compound, space group, theory, remark, "E_mix (ref. BaNiO₃ and SrNiO₃, both P63/mmc) [meV atom⁻¹]"
BaSrNi2O6, P-6m2, DFT (PBEsol), doubtful: the cell and its end members may not have kept one structure, 10.75